Calculated properties

* Bi4SSeTe4 (Cm): PET-MAD-S 1.6+D3(BJ) (machine-learned potential) (remark: without LO-TO splitting) maximum zone-center phonon frequency (no LO-TO splitting) 211 cm⁻¹
* V6CrGe (Pm-3), +2.4% uniaxial strain along [001]: MACE-MPA-0 (machine-learned potential) ΔE vs. the undeformed cell 4.856 meV atom⁻¹, uniaxial stress σ (positive in tension) 5.073 GPa